HfSi₂N₄ in P2₁/c by r²SCAN → heat of formation -1.41 eV atom⁻¹
Rb₂PdCr₂Te₄ in Pm by r2SCAN+rVV10 → modulus of elasticity in shear 18 GPa, Young's modulus E 47 GPa